Computed values

Q: What does HSE06 give for Sc2InGaN4 (Cmmm)?
A: The calculated band gap is 1.54 eV.

Q: What does optB88-vdW give for MgZn2S3 (P63mc) (on the lattice of CdZn2S3)?
A: The calculated band gap is 2.15 eV.